DFT results

NaBaCrCl₆ (space group No. 149) by r2SCAN+U+rVV10 -> conduction-band density-of-states effective mass 13 m_e, effective density of states at the conduction band edge at 300 K 1.2e+21 cm^-3, energy separation to the next conduction band of the same spin 0.00 eV, hole effective mass m_p* 10 m_e, hole density-of-states effective mass 8.5 m_e, VB effective density of states at 300 K 6.2e+20 cm^-3
DyFe₂Si₂ (space group No. 139) by r²SCAN -> L* value 73, CIE 1976 a* coordinate 0.00, b* value 6, CIELAB chroma C* 6